First-principles data

PrTaO4 (I41/amd) was studied in HSE06 (remark: 4f levels left out), where its computed band gap equals 6.12 eV.
The (112) face of SrCdGa3 (I-4m2) was studied in RPBE (remark: relaxed again to a volume 9% larger than its try's), where its H adsorption energy (RPBE) equals -0.06 eV.